First-principles data

compound & symmetry & case & theory & remark & result \\
\hline
MnTe$_{2}$ & Cmcm, orthorhombic & neutral Te-on-Mn antisite defect ($\mathrm{Te_{Mn}}$), 24-atom cell, Mn-rich growth conditions & rVV10 & - & defect formation energy 2.06 eV \\
MgZn3S2TeSe & Pm & - & DFT-PBEsol & - & hole mass (harmonic mean over directions) 0.307 m_e; shear modulus (Hill average) 23.37 GPa; Young's modulus (Hill average) 62.03 GPa; highest zone-centre vibration of the computed cell 347.5 cm⁻¹; energy of mixing from MgZn3S2Te2 and MgZn3S2Se2 in the Pm structure -12.34 meV/atom; Poisson's ratio (Hill average) 0.327 \\
In$_{3}$Ga$_{2}$N$_{5}$ & Imm2, orthorhombic & neutral In vacancy ($\mathrm{V_{In}}$) (site 2 of 2), periodic cell with 30 atoms & HISS & - & calculated widest gap near the Fermi level 1.946 eV; calculated gap between filled and empty levels 1.946 eV; net spin moment of the cell 3 μB; largest spin moment on one atom 0.756 μB \\
Sr$_{3}$PbTe$_{4}$ & P4/mmm, tetragonal & neutral Sr self-interstitial ($\mathrm{Sr_{i}}$), 32-atom supercell, referenced to the pure elements & WC & doubtful: it includes the strain energy of another functional's geometry & defect formation energy -0.84 eV \\